Simulation summary

the gas-phase silylation SiF4 + SiH4 → SiH3SiF3 + HF | ωB97M-V//ωB97X-D3(BJ) | Eckart tunneling factor at the highest transition state (100 °C) 2.4 | Eckart tunneling factor at the highest transition state (200 °C) 1.7 | Eckart tunneling factor at the highest transition state (300 °C) 1.4 | Eckart tunneling factor at the highest transition state (400 °C) 1.3
clean W(110) surface, reaction IMe → C5H7N2* + H* (by C-H scission; IMe = 1,3-dimethylimidazol-2-ylidene), lateral cell area 1.13 nm², under 10 Pa of gas | transition-state theory on optB88-vdW//r²SCAN+rVV10 (remark: r2SCAN+rVV10 missed its lab check on sticking probabilities; assumes that the H is carried off) | log10 of the net rate per site in s⁻¹, ignoring competing reactions (150 °C) 1.5 | log10 of the net rate per site in s⁻¹, ignoring competing reactions (250 °C) 3.5 | log10 of the net rate per site in s⁻¹, ignoring competing reactions (350 °C) 4.3 | log10 of the net rate per site in s⁻¹, ignoring competing reactions (450 °C) 4.3
reaction of Ti(OH)3(OTi(OH)3) with NH2OH in water to yield Ti(OH)3(ONH2) and Ti(OH)4, 1 M undissociated species in pure water, implicit solvent only | ωB97M-V/C-PCM//B3LYP-D4 (remark: checked against only a few measurements) | Gibbs energy of reaction at 25 °C -13.5 kJ/mol
polar o-Hf0.5Zr0.5O2 with 9.38% of the cations replaced by Ca and 4.69% of the O sites left vacant as compensation, fully relaxed, single Zr15Hf14Ca3O61 SQS | PBEsol (remark: not checked against measurements; a more distorted form of the stress-free polar phase is lower) | mean optical permittivity 5.09